Within vdW-DF3-opt2, SrPbSe2 (P4/mmm) is found to have a calculated minimum vertical band gap of 0.885 eV.

Within PBEsol+D3(BJ), a (100)-oriented tetragonal La₂MgSiO₆ surface (I4/m, #87) (5.4 Å thick layer) is found to have a calculated minimum vertical band gap of 3.995 eV.

a (010)-oriented monoclinic Pb₃S₂Se surface (C2/c, #15) (12.7 Å thick layer) was studied in DFT-LDA, where its calculated minimum vertical band gap equals 0.974 eV.

Within HSEsol, a (100)-oriented monoclinic Tl₂HSBr surface (P2₁/m, #11) (12.0 Å thick layer) is found to have a calculated minimum vertical band gap of 2.865 eV.

tetragonal TaNa₂CsS₄ (I4̄2m, #121) was studied in HSE, where its calculated minimum vertical band gap equals 3.570 eV.

tetragonal Ga₄InP₂As₃ (I4̄m2, #119) was studied in HISS, where its calculated minimum vertical band gap equals 1.823 eV and its harmonic mean of the directional hole effective masses equals 0.179 m₀.

Within HSE, a (100)-oriented tetragonal In₂BP₃ surface (I4̄m2, #119) (3.7 Å thick layer) is found to have a calculated minimum vertical band gap of 1.316 eV.

Within GGA-PBEsol, the (100) surface of InSb2Se (P-1) (8.0 Å film) is found to have a calculated minimum vertical band gap of 0.624 eV.